Simulation summary

Formula & Symmetry & Functional & Average net Bader charge per Ca atom [e] & Average net Bader charge per Cu atom [e] & Average net Bader charge per Al atom [e] \\
\hline
Ca2Cu2Al3 & C2/m & r2SCAN meta-GGA & 1.32 & -1.92 & 0.41 \\